Computed values

B3LYP gives substitutional fluorine on the oxygen site (site 2 of 4) in ferric niobate (FeNbO4) (C2/m) (substitution level 1/24) (remark: not the ground state) a calculated energy gap between occupied and unoccupied states of 1.431 eV, a total spin moment ms of the cell of 29 Bohr magnetons and a largest local spin magnetic moment μ_spin of 4.075 Bohr magnetons.
MACE-MPA-0 (machine-learned potential) predicts that neutral antisite lead on the tellurium sublattice (next to 6 Pb) in MgPb3Se2Te2 (R3m) (32-atom supercell, referenced to the pure elements) has a defect formation enthalpy ΔHf of 1.94 eV.
r²SCAN predicts that MgZn4Te5 (I-4m2) has a unit-cell edge length a of 4.362 Å and a length of lattice vector c of 31.07 Å.
SG4 gives a 2D sheet of AuTlBr4 (C2/m) (3L) a calculated band gap of 0.81 eV.
r²SCAN predicts that NbMo5PtAg (Pmm2) has a unit-cell edge length a of 5.021 Å, a cell length b of 5.033 Å and a length of lattice vector c of 5.041 Å.
r2SCAN+D3(BJ) gives Hf5Te4 (I4/m) an electronic density of states near the Fermi level (within about 0.2 eV) of 0.545 states/eV per atom.
SG4 predicts that neutral antisite zinc on the mercury sublattice (site 2 of 2) in ordered Hg0.4Zn0.6Se (Cm) (supercell of 30 atoms) has a calculated energy gap between occupied and unoccupied states of 0.000 eV.
r2SCAN+SOC gives LaPtAs (1 1 0) (I41md) (7.4 Å thick film) (remark: doubtful: it includes the strain energy of another functional's geometry) a surface formation energy of 1.03 J/m^2.
vdW-DF3-opt1 predicts that LaAl2C2 (10-11) (P-3m1) (11.0 Å thick film) has an electronic density of states near the Fermi level (within about 0.2 eV) of 0.285 states/eV per atom.
MS2 gives TaNbRu2 (P4/mmm) (remark: doubtful: it includes the strain energy of another functional's geometry) a TaRu–NbRu mixing energy (P4/mmm endmembers as reference) of 0.460 meV per atom.
r2SCAN+D3(BJ) predicts that VSn2TaTe8 (P2/m) has an electronic density of states near the Fermi level (within about 0.4 eV) of 0.491 states/eV per atom, a spin polarization ratio near the Fermi energy of 18.58 % and a largest local spin magnetic moment μ_spin of 1.804 Bohr magnetons.
vdW-DF2 predicts that CuBi3O6 (1 1 0) (P2/m) (6.3 Å thick film) has an EA of 4.59 eV.
r2SCAN+SOC gives Ru2Pt3 (R-3m) an electronic density of states near the Fermi level (within about 0.4 eV) of 1.012 states/eV per atom.
r²SCAN predicts that neutral antisite scandium on the cobalt sublattice in Sc3CoZn2 (P4/mmm) (supercell of 24 atoms) (remark: doubtful) has a total spin moment ms of the cell of 0.356 Bohr magnetons.
HSE06 gives Ag2AuGaF6 (C2/m) a calculated maximum bandgap in the neighbourhood of the Fermi energy of 2.840 eV and a calculated energy gap between occupied and unoccupied states of 2.840 eV.
HISS predicts that Zr substituting for Sc in ScBr2I (C2/m) (1 in 8) has a calculated energy gap between occupied and unoccupied states of 2.040 eV, a total spin moment ms of the cell of 1 Bohr magnetons and a largest local spin magnetic moment μ_spin of 0.644 Bohr magnetons.
r²SCAN predicts that substitutional silver on the palladium site in Ca2PdH4 (I4/mmm) (substitution level 1/5) has a calculated maximum bandgap in the neighbourhood of the Fermi energy of 0.678 eV and a calculated energy gap between occupied and unoccupied states of 0.000 eV.
r²SCAN gives NiSO4 (Cmcm) (remark: not the ground state) a largest local spin magnetic moment μ_spin of 1.731 Bohr magnetons. In the lab, it shows an ordered moment of 2.1 μB (CrVO4 type, for Ni, neutron diffraction).
HSE06 predicts that the neutral silicon vacancy in BaAuIn2Si (I4mm) (supercell of 25 atoms) has an electronic density of states near the Fermi level (within about 0.4 eV) of 0.350 states/eV per atom.
PBEsol predicts that Fe4Co8SiGe3 (Pm-3m) has an electronic density of states near the Fermi level (within about 0.4 eV) of 1.150 states/eV per atom, a spin polarization ratio near the Fermi energy of -68.63 %, a largest local spin magnetic moment μ_spin of 2.729 Bohr magnetons, a magnetocrystalline anisotropy energy (positive for an easy axis) of 0.000 meV per atom, a magnetocrystalline anisotropy energy density (positive for an easy axis) of 0.000 MJ/m³ and an orbital magnetic moment of the most magnetic element of 0.071 Bohr magnetons.
LDA predicts that MgSc2Se (11-20) (R-3m) (5.4 Å thick film) has an electronic density of states near the Fermi level (within about 0.2 eV) of 1.136 states/eV per atom.
optPBE-vdW gives neutral interstitial oxygen in Ti2TaW2N5 (P3m1) (40-atom supercell, referenced to the pure elements) (remark: doubtful: it includes the strain energy of another functional's geometry) a defect formation enthalpy ΔHf of 0.52 eV.
SOGGA predicts that CaMg5Y4 (P4/mmm) (remark: doubtful: it includes the strain energy of another functional's geometry) has an E_form of -0.09 eV atom⁻¹.
HSE06 gives Ti2AlC (11-20) (R3m) (9.1 Å thick film) an electronic density of states near the Fermi level (within about 0.2 eV) of 0.495 states/eV per atom.